formula; space group; functional; absorption cross section per particle volume (C_abs/V) for a small sphere immersed in water, 400 to 700 nm [μm²/μm³]; absorption cross section per particle volume (C_abs/V) for a small sphere immersed in water, 700 to 1350 nm [μm²/μm³]
Sc4RhInGa2; R-3m; r²SCAN; 14; 6.7
SrScZn2Ga2; P-3m1; r²SCAN; 16; 5.2
Mg2NiAu4; I4/mmm; r²SCAN; 16; 3.9
orthorhombic Ta11Nb; Cmmm; r²SCAN; 19; 3.5
tetragonal ZrTi2Al4; I4/mmm; r²SCAN; 16; 5.4
tetragonal MnPtZnGa; I-4m2; r²SCAN; 11; 4.8
rhombohedral Hf4C3P; R-3m; r²SCAN; 14; 6.7
LaCu2Al2; I4/mmm; r²SCAN; 20; 6.4
monoclinic La2RuCu3; Cm; r²SCAN; 14; 4.1
hexagonal Sc3IrPd2Al3; P-62m; r²SCAN; 19; 6.8
orthorhombic La3Ag2Au; Cmmm; r²SCAN; 29; 7.4
K3Ag2SnCl9; P-3m1; r²SCAN+rVV10; 8.7; 2.8
Pd2Pt2Cu3; C2/m; r²SCAN; 17; 3.3
trigonal Nb3MoGa2C2; P3m1; r²SCAN; 11; 5.5
SrCu6Sn6; Immm; r²SCAN; 12; 3.1
monoclinic Sr2ZnSi; P21/m; r²SCAN; 22; 4.4